Calculated properties

MgZn3Se4 in P-43m, Ag on Mg's site, an ordered alloy, with the pure elements as reservoirs | r2SCAN with HSE06 band edges (remark: not checked against measurements) | formation energy with Fermi level in mid gap 3.03 eV | most stable charge with Fermi level in mid gap -1 e
YAl3N4 in Cm, Be on Al's site, an ordered alloy, on the 2a site with 4 N neighbours at a mean 1.92 Å, with the pure elements as reservoirs | r2SCAN with HSE06 band edges (remark: not checked against measurements) | formation energy with Fermi level in mid gap 2.02 eV | most stable charge with Fermi level in mid gap -1 e
ordered Mg₀.₅Zn₀.₅O in Pmc2₁, No. 26, Si substitutional on O (Si_O), ordered alloy, 2a site coordinated by 2 Mg and 2 Zn at an average distance of 1.98 Å, chemical potentials set to those of the pure elements | r2SCAN with HSE06 band edges (remark: an unsure finite-size correction; not checked against measurements) | formation energy with Fermi level in mid gap 3.27 eV | most stable charge with Fermi level in mid gap 4 e
Bi₃SbTe₆ in R-3m, No. 166, Ar at an interstitial site (Arᵢ), ordered structure, atoms exchanged with the bulk elements | rev-vdW-DF2 with HSE06 band edges (remark: a lower state may be missing; not converged with the cell's size; not checked against measurements) | formation energy with Fermi level in mid gap 1.93 eV | most stable charge with Fermi level in mid gap 0.00 e
cubic strontium titanium trioxide, Au substitutional on Sr (Au_Sr), atoms exchanged with reservoirs of the pure elements | r2SCAN with HSE06 band edges (remark: not checked against measurements) | formation energy with Fermi level in mid gap 8.81 eV | most stable charge with Fermi level in mid gap -1 e
Al₇BN₈ in Cm, No. 8, Ce substitutional on Al (Ce_Al), chemically ordered alloy, 4b position with a first shell of 4 N at a mean radius of 1.90 Å, each μ fixed at its elemental-phase value | rev-vdW-DF2 with HSE06 band edges (remark: not converged with the cell's size; not checked against measurements) | formation energy with Fermi level in mid gap 2.52 eV | most stable charge with Fermi level in mid gap 1 e
ordered GeSe₀.₇₅S₀.₂₅ in P-1, No. 2, Mo substitutional on Ge (Mo_Ge), ordered alloy, Wyckoff site 2i with 1 S and 2 Se neighbors at an average distance of 2.53 Å, chemical potentials of the pure elements | HSE06 (remark: a hybrid suits this metal reservoir poorly; not checked against measurements) | formation energy with Fermi level in mid gap 0.81 eV | most stable charge with Fermi level in mid gap 1 e | formation energy with Fermi level at valence band top (charge +1) 0.07 eV | formation energy with Fermi level at valence band top (charge 0) 0.82 eV | formation energy with Fermi level at valence band top (charge -1) 1.88 eV | formation energy with Fermi level at valence band top (charge -2) 3.21 eV
BiSbTe₃ in P2/m, No. 10, Hf substitutional on Sb (Hf_Sb), ordered structure, atoms exchanged with the bulk elements | rev-vdW-DF2 with HSE06 band edges (remark: an unsure finite-size correction; not checked against measurements) | formation energy with Fermi level in mid gap -1.53 eV | most stable charge with Fermi level in mid gap 1 e
CdI2-type hafnium(IV) sulfide, Cu substitutional on Hf (Cu_Hf), atoms exchanged with reservoirs of the pure elements | rev-vdW-DF2 with HSE06 band edges (remark: a lower state may be missing; not checked against measurements) | formation energy with Fermi level in mid gap 6.01 eV | most stable charge with Fermi level in mid gap -2 e
ordered Ga₀.₇₅Al₀.₂₅P in P-43m, No. 215, Zn substitutional on Al (Zn_Al), ordered structure, atoms exchanged with the bulk elements | rev-vdW-DF2 with HSE06 band edges (remark: not checked against measurements) | formation energy with Fermi level in mid gap 0.80 eV | most stable charge with Fermi level in mid gap -1 e
ordered Mg₀.₅Zn₀.₅Se in P-4m2, No. 115, Ga substitutional on Mg (Ga_Mg), ordered structure, atoms exchanged with the bulk elements | rev-vdW-DF2 with HSE06 band edges (remark: not checked against measurements) | formation energy with Fermi level in mid gap 1.28 eV | most stable charge with Fermi level in mid gap 1 e
ordered AlSb₀.₅As₀.₅ in P-4m2, No. 115, Ag at an interstitial site (Agᵢ), ordered structure, atoms exchanged with the bulk elements | HSE06 (remark: a lower state may be missing; not checked against measurements) | formation energy with Fermi level in mid gap 1.19 eV | most stable charge with Fermi level in mid gap 1 e | formation energy with Fermi level at valence band top (charge +1) 0.51 eV
ordered In₀.₅Al₀.₅P in P-4m2, No. 115, Sb substitutional on Al (Sb_Al), atoms exchanged with reservoirs of the pure elements | HSE06 (remark: not checked against measurements) | formation energy with Fermi level in mid gap 3.18 eV | most stable charge with Fermi level in mid gap 1 e | formation energy with Fermi level at valence band top (charge +2) 1.09 eV | formation energy with Fermi level at valence band top (charge +1) 2.05 eV | formation energy with Fermi level at valence band top (charge 0) 3.32 eV | formation energy with Fermi level at valence band top (charge -1) 5.43 eV
ordered Hf₀.₅Zr₀.₅O₂ in P2₁, No. 4, Ca substitutional on Hf (Ca_Hf), ordered structure, atoms exchanged with the bulk elements | rev-vdW-DF2 with HSE06 band edges (remark: not checked against measurements) | formation energy with Fermi level in mid gap 2.75 eV | most stable charge with Fermi level in mid gap -2 e
rhombohedral barium metatitanate, Sn substitutional on Ti (Sn_Ti), atoms exchanged with reservoirs of the pure elements | HSE06 (remark: a hybrid suits this metal reservoir poorly; not checked against measurements) | formation energy with Fermi level in mid gap 4.94 eV | most stable charge with Fermi level in mid gap 0.00 e | formation energy with Fermi level at valence band top (charge 0) 4.94 eV
galena (lead monosulfide) in Fm-3m, No. 225, As substitutional on Pb (As_Pb), atoms exchanged with reservoirs of the pure elements | HSE06 (remark: not checked against measurements) | formation energy with Fermi level in mid gap 1.40 eV | most stable charge with Fermi level in mid gap 1 e | formation energy with Fermi level at valence band top (charge +1) 1.00 eV
rhombohedral perovskite lanthanum aluminium oxide, Ga substitutional on La (Ga_La), atoms exchanged with reservoirs of the pure elements | r2SCAN with HSE06 band edges (remark: not checked against measurements) | formation energy with Fermi level in mid gap 7.06 eV | most stable charge with Fermi level in mid gap 0.00 e
corundum-type gallium sesquioxide, Pt at an interstitial site (Ptᵢ), atoms exchanged with reservoirs of the pure elements | r2SCAN with HSE06 band edges (remark: a lower state may be missing; an unsure finite-size correction; the guest may have taken a host atom's site; not checked against measurements) | formation energy with Fermi level in mid gap 5.00 eV | most stable charge with Fermi level in mid gap 4 e
tetraboron carbide in Cm, No. 8, Au at an interstitial site (Auᵢ), atoms exchanged with reservoirs of the pure elements | r2SCAN with HSE06 band edges (remark: a lower state may be missing; not checked against measurements) | formation energy with Fermi level in mid gap 8.69 eV | most stable charge with Fermi level in mid gap 1 e
ordered AlSb₀.₁₂₅As₀.₈₇₅ in F-43m, No. 216, O at an interstitial site (Oᵢ), ordered structure, atoms exchanged with the bulk elements | rev-vdW-DF2 with HSE06 band edges (remark: a lower state may be missing; not checked against measurements) | formation energy with Fermi level in mid gap -2.47 eV | most stable charge with Fermi level in mid gap -2 e